DFT results

DFT-r2SCAN run on NbMoTe4, ultrathin sheet finished: density of electronic states g(E) within roughly 0.2 eV on either side of the Fermi level = 0.379 states/eV per atom
rSCAN run on IrGe in Pnma finished: density of electronic states g(E) within roughly 0.2 eV on either side of the Fermi level = 0.507 states/eV per atom
DFT-r2SCAN run on RuSn2 in I4/mcm, -0.8% uniaxial strain along [100] finished: density of electronic states g(E) within roughly 0.2 eV on either side of the Fermi level = 0.585 states/eV per atom, E_strained − E_unstrained = 0.729 meV per atom, uniaxial normal stress (compression negative) = -1.480 GPa
v2-sregTM run on LaPd2 in Fd-3m finished: density of electronic states g(E) within roughly 0.2 eV on either side of the Fermi level = 0.499 states/eV per atom
MS-B86bl run on SrAuZnAs2 in I-4m2 finished: density of electronic states g(E) within roughly 0.2 eV on either side of the Fermi level = 0.328 states/eV per atom
BEEF-vdW run on ordered Si2.5Sn1.5C in Cm finished: density of electronic states g(E) within roughly 0.2 eV on either side of the Fermi level = 0.198 states/eV per atom
r²SCAN+rVV10 run on IrRu4Ni3 in P2/m finished: density of electronic states g(E) within roughly 0.2 eV on either side of the Fermi level = 1.185 states/eV per atom
DFT-HSE06 run on Mg3Pd4Cd2 in P-3m1 finished: density of electronic states g(E) within roughly 0.2 eV on either side of the Fermi level = 0.287 states/eV per atom